Crystal	Symmetry	Case	Theory	Remark	Work function [eV]
TeSe (110)	P4/mmm	thickness t = 11.5 Å	GGA-PBEsol	-	4.90
TiGeSb (100)	P4/nmm	thickness t = 7.4 Å	LDA	-	4.28
titanium(IV) sulfide	-	As-for-S substitution in a sheet, 1 of 24 replaced	GGA-PBE	-	6.00
WTiC₂	-	thin film exposing the (112̄0) face, t_film ≈ 8 Å, surface ∥ parent {110}_cubic, outermost Ti → Hf	GGA-PBE	-	3.73
β-gold monoselenide (010)	-	thickness t = 5.6 Å	GGA-PBEsol	-	4.82
FeB-type titanium monosilicide (001)	Pnma	thickness t = 4.9 Å	GGA-PBE	-	4.25
Ge₂SbAuTe₅ (112̄0)	P3m1	thickness t = 6.4 Å	LDA	-	4.70
TaNbS₄	P2/m	ultrathin sheet, 1 monolayer	optB88-vdW	-	5.49
WMo (001)	Imma	thickness t = 9.0 Å	GGA-PBE	-	4.71
Sn₂PtSSe₅	-	In-for-Sn substitution (next to 1 S and 5 Se) in a sheet, doped with 25% indium	r²SCAN	doubtful	6.18
TiGeSi (110)	F222	thickness t = 4.2 Å	r²SCAN	doubtful	3.81
AgCo₃ (111)	Pm3̄m	thickness t = 4.3 Å	GGA-PBE	-	4.83